With r2SCAN-D4//ωB97X-D3(BJ), we obtain for dissociative ionization of gaseous MoO2Cl2 into MoO2Cl + Cl⁺ + 2 e⁻ by electron impact (remark: not checked against measurements) a thermodynamic threshold energy at 0 K of 17.41 eV.